Simulation summary

r2SCAN+U gives KMnO2 in P2_1/m an electron effective mass m* of 2.00 m0.

r2SCAN meta-GGA gives Sr2YbPaO6 in R-3m an electron effective mass m* of 25.00 m0.

r2SCAN meta-GGA gives Li2O in Fm-3m an electron effective mass m* of 0.52 m0.

r2SCAN meta-GGA gives Fr4Ca3H10 in I4/mmm an electron effective mass m* of 0.62 m0.

r2SCAN meta-GGA gives Tl3CuCd2F9 in C2/m an electron effective mass m* of 2.60 m0.

r2SCAN meta-GGA gives CsBa2(N3)5 in Pnma an electron effective mass m* of 1.20 m0.

r2SCAN meta-GGA gives Ag2H2P2O7 in Fddd an electron effective mass m* of 0.51 m0.

r2SCAN meta-GGA predicts that K2HgSnO4 in C2 has an electron effective mass m* of 0.50 m0.